Calculated properties

According to r²SCAN, a B-on-Ga substitution in gallium(III) nitride (charge +1, C3v symmetry, local vibrational mode: the 4th highest of 6, mostly of atoms other than the defect's B, 2-fold degenerate, in a phonon gap) has a mode kinetic energy fraction on N at 1.53 Å from the defect B atom (higher value of 2 such neighbors) of 0.28, a KE(N)/KE(mode) for N at 1.53 Å from defect B (lower ratio of 2 such atoms) of 0.28 and a fractional contribution to the kinetic energy of the mode from one nitrogen atom located 1.54 Å from the defect boron of 0.28.

According to r²SCAN, N in an interstitial position in gallium(III) arsenide (charge 0, C2v symmetry, local vibrational mode: the highest of 3, mainly a stretch of As-N) has a KE(defect N)/KE(mode) of 0.87, a fractional contribution to the kinetic energy of the mode from one arsenic atom located 1.79 Å from the defect nitrogen of 0.12 and a vibration angle of the defect's N atom from a ⟨100⟩ direction of 3 deg.

According to r²SCAN, the complex formed by a Zr-on-La substitution and interstitial O in A-lanthanum(III) oxide (charge +2, at a 6-fold site of O, C1 symmetry, local vibrational mode: the only one found about its light atoms, mainly a stretch of O-O) has a modal KE fraction (O neighbor, 1.37 Å from defect O) of 0.51, a KE(defect O)/KE(mode) of 0.48 and a vibration angle of the defect's O atom with respect to the c-axis of 80 deg.

At the r²SCAN level, the complex formed by H in an interstitial position and interstitial N in aluminium nitride (charge +1, C1 symmetry, local vibrational mode: the 3rd highest of 4, mainly a stretch of N-N) shows a KE(defect N)/KE(mode) of 0.52, a modal KE fraction (N neighbor, 1.35 Å from defect N) of 0.46 and a vibration angle of the defect's N atom with respect to the c-axis of 53 deg.